a shorted capacitor of wurtzite GaN (0001) between O-ended RuO2(101) electrodes (8 cation planes thick, rutile RuO2 strained to fit the film, single domain) was studied in PBEsol with a finer k-mesh on r2SCAN+rVV10 geometries (remark: the same calculation in r2SCAN+rVV10 missed its lab check; the electrode is strained by up to 5.2%; an electrode reconstructed; an interface reacted; includes any change in the interface's bonding), where its change in electron barrier height on polarisation reversal (pointing away from the electrode minus towards it) equals 0.71 eV.
the gas-phase reaction Sc(nPr)Cl2 → ScCl2 + nPr was studied in a collision-limit estimate on ωB97M-V//PBE0-D3(BJ) (remark: not checked against measurements), where its upper limit of log10 k∞ (k∞ in s⁻¹) at 200 °C equals -11.2, its upper limit of log10 k∞ (k∞ in s⁻¹) at 300 °C equals -5.8 and its upper limit of log10 k∞ (k∞ in s⁻¹) at 400 °C equals -2.0.
Within LC-ωPBE-D3(BJ)/SMD//B3LYP-D4, the aqueous cleavage of the In-O bond of In(OH)2(H2O)-OGa(OH)2(H2O) (a cluster model of an oxide of In, Ga, Zn or Sn, such as IGZO or ITO) by HF2⁻ (3 additional explicit H₂O, etchant at 1 mol L⁻¹, path starting with binding of the new group at the metal center) (remark: this method missed its lab check; the change with temperature is unreliable; the metal has fewer neighbors than in many solids, so may react far more easily than its film; the metal may hold too few waters; ωB97M-V's barriers on metals are below measured ones; forms with a further bridge, which can be much lower, were left out) is found to have a log10 of the Eyring rate constant per bond (s⁻¹) at 80 °C and 1 M etchant of 6.5.
Vac_O-Vac_O in HfZrO4 (Pc) (polar orthorhombic phase, Hf and Zr in alternate (001) planes, charge -1, spin 1/2, on the O site with 2 Hf and 2 Zr at a mean 2.19 Å and the O site with 2 Hf and 2 Zr at a mean 2.19 Å, about C1 symmetry, nucleus: Zr with 6 O at 2.09 to 2.33 Å, 3.44 Å from the atom with the most spin) was studied in hybrid DFT (HSE06) (remark: hardly checked against measurements for such a metal; this charge is never the stable one; the orbital term is left out, and may be large; the isotropic part lacks core polarization), where its ⁹¹Zr dipolar hyperfine term T (A∥ = a_iso + 2T) equals 1.77 MHz.
Within r2SCAN on HSE06 geometries, Vac_O-H_i in α-Al2O3 (R-3c) (charge 0, spin 1/2, about C1 symmetry, nucleus: Al with 1 H at 1.65 Å and 5 O at 1.85 to 2.00 Å, 3.43 Å from the atom with the most spin) (remark: this charge is never the stable one; the isotropic part lacks core polarization) is found to have an a_iso(²⁷Al) of 245 MHz and a ²⁷Al anisotropic hyperfine constant b (A∥ = a + 2b) of 11.5 MHz.
C2H5 adsorbed on Si-terminated tetragonal WSi2(112) was studied in optB88-vdW//rev-vdW-DF2 (remark: the same calculation in rev-vdW-DF2 missed its lab check), where its E_form using CH4 gas and H2 gas as references equals 0.13 eV.
Within r2SCAN molecular dynamics, the recoil ejection of Hf from the surface of rearranged form of bare monoclinic HfO2(001) (Hf sitting 0.92 Å below the top atom, 5-fold coordinated to substrate O, one run after a 15.09 eV kick straight out along the normal, lateral cell area 1.06 nm², 0 K) (remark: may be off, as the trajectory didn't conserve energy well) is found to have a restoring force on Hf at 14.41 fs of 5.34 eV/Å, a restoring force on Hf at 26.91 fs of 4.86 eV/Å, a restoring force on Hf at 43.64 fs of 3.36 eV/Å, a restoring force on Hf at 61.62 fs of 4.11 eV/Å, a restoring force on Hf at 79.62 fs of 4.69 eV/Å and a restoring force on Hf at 104.89 fs of 3.99 eV/Å.
Within PBE0-D3(BJ), the gas-phase reaction Sn(OEt)4 + H2O → Sn(OH)(OEt)3 + EtOH (remark: not checked against measurements) is found to have an enthalpy change of the reaction at 298 K of 4.9 kJ mol⁻¹ and an entropy of reaction at 298 K and 1 bar of 38 J/(mol K).
inward diffusion of N at the Pt(111) surface (the most weakly bound atom of an adsorbed layer of 4.2 N atoms/nm² (2 per cell), with the others left on the surface, from its most stable site on the surface to that up to 2.15 Å deep) was studied in r2SCAN+rVV10 + harmonic transition-state theory on rescaled rev-vdW-DF2 geometries and vibrations (remark: not checked against measurements; metastable, as a structure with two adatoms bonded lies lower), where its log10 of the rate coefficient in 1/s at 200 °C equals 3.4, its log10 of the rate coefficient in 1/s at 300 °C equals 5.0 and its log10 of the rate coefficient in 1/s at 400 °C equals 6.2.
Within r2SCAN-D4//ωB97X-D3(BJ), dissociative electron ionisation of an isolated GeF2(OH) molecule into GeF2⁺, neutral OH and 2 outgoing electrons (remark: not checked against measurements) is found to have a thermochemical reaction threshold ΔE(0 K) of 13.42 eV.
CH3NH* ⟶ CH2NH* + H* at the Si-terminated (011) facet of PtSi (lattice constants b < a < c) was studied in harmonic transition-state theory on RPBE//rev-vdW-DF2, where its 200 °C forward rate constant, log10(k/s⁻¹) equals 3.0, its 300 °C forward rate constant, log10(k/s⁻¹) equals 4.5, its 400 °C forward rate constant, log10(k/s⁻¹) equals 5.6 and its log10 kb (s⁻¹ per site, unit coverages) at 300 °C equals 5.7.
A Ga atom (bonded to 4 O; 3.87 Å from the defect) at an O vacancy holding one H (charge +1; as H on metal; the missing O was bonded to 1 In and 2 Ga; nearest metals Ga at 1.8 Å, Ga at 2.0 Å, In at 2.5 Å, In at 3.2 Å and Zn at 3.2 Å) in InGaZnO4 quenched into the amorphous state at 270 K ps⁻¹ was studied in HSE06 on r2SCAN geometries (remark: such values missed their lab check; a learned potential made the glass; includes a lasting rearrangement of the glass), where its C_Q(⁷¹Ga) equals 18.3 MHz.
amorphous Ni50Ta50 with one Ta atom replaced by Cu (unweighted average over sites) was studied in PBEsol on r2SCAN geometries (remark: the same calculation in r2SCAN missed its lab check; a learned potential made the glass; only 2 sites gave a value; sites were chosen for an easy hop of the host's atom), where its Ea(vacancy hop) − Ea(Ta self-hop), from barrier difference minus vacancy binding equals 0.55 eV.
The point defect Cu_Zn in sphalerite ZnSe was studied in DD-RSH-CAM (remark: this method missed its lab check on levels), where its spectral width of the emission at room temperature (e⁻ capture, initial q = 0) equals 0.26 eV.
Within harmonic transition-state theory on RPBE//rev-vdW-DF2, the reaction SiHCH2CHCH2* → CH2CHCH2* + SiH* on Ni-terminated δ-Ni2Si(100) (axes b < a < c) is found to have a 200 °C forward rate constant, log10(k/s⁻¹) of 5.3, a 300 °C forward rate constant, log10(k/s⁻¹) of 6.6, a 400 °C forward rate constant, log10(k/s⁻¹) of 7.6 and a log10 kb (s⁻¹ per site, unit coverages) at 300 °C of 5.7.
Within HSE06-D3(BJ)//r2SCAN+rVV10, MoO2Cl2 adsorbed on a full inhibitor layer of butanoic acid (bound by nPrCOOH + NH2* → C4H7O2* + NH3; 4.3 per nm²) on amorphous Si3N4 film surface with NH2 and NH site densities of 4.3 and 4.3 nm⁻², respectively (supercell area of 1.16 nm²) (remark: not checked against measurements; one patch of a glass that a learned potential made; the slab has a lower form) is found to have a non-dissociative adsorption energy (negative if bound) of -1.13 eV.